We ran r²SCAN+rVV10 on Cs3RuO3 (Cmcm) and found that its E_hull is 0.0 meV per atom, its cohesive energy E_c is 3.88 eV per atom and its calculated density is 5.19 g/cm3.

We ran r2SCAN meta-GGA on HfAg4Zn5 (No. 123) and found that its imaginary part of the interband dielectric function at 3 eV is 12 and its imaginary part of the interband dielectric function at 5 eV is 5.2.

We ran r2SCAN meta-GGA on Sc7Cu2Te2 (Imm2) and found that its heat of formation is -0.59 eV per atom.

We ran r2SCAN meta-GGA on Sr2YRh4Sn3 (No. 115) and found that its imaginary part of the interband dielectric function at 3 eV is 11 and its imaginary part of the interband dielectric function at 5 eV is 4.7.

When CaRuIn4 (Pmma) is calculated with r2SCAN meta-GGA, the D(E_F) is 0.58 per eV per atom.

When HgCdS2 (No. 122) is calculated with r²SCAN+rVV10, the mean atoms-in-molecules (AIM) basin volume for Hg is 25.1 Å3, the mean atoms-in-molecules (AIM) basin volume for Cd is 20.5 Å3 and the mean atoms-in-molecules (AIM) basin volume for S is 27.8 Å3.

We ran r2SCAN meta-GGA on Sr2LaPd2 (No. 127) and found that its bare conduction-electron plasma energy E_p is 2.54 eV, its smallest eigenvalue of the unscreened plasma frequency tensor is 2.26 eV, its energy of the lowest plasmon mode is 7.42 eV, its plasmonic quality factor −ε_1/ε_2 at 633 nm is 0.12, its solar energy absorption of an opaque layer is 46 % and its daylight transmittance of a 10 nm film is 34 %.

We ran r2SCAN meta-GGA on Ca2Cu3Zn4Al (No. 115) and found that its D(E_F) is 0.46 per eV per atom.